crystal  case  functional  remark  net Bader charge per area of the Cl [e/nm²]
the D023 Al3Zr(114) / 7.7 Cl atoms per nm² / D023 Al3Zr(114) junction  listed from the bottom up, close-packed rows parallel, the two leads twinned  DFT-r2SCAN  an idealized interface; a lower structure may exist  -6.4
the bcc W(110) / 3.5 Cl atoms per nm² / bcc W(110) junction  listed from the bottom up, close-packed rows parallel  DFT-r2SCAN  an idealized interface; a lower structure may exist  -2.7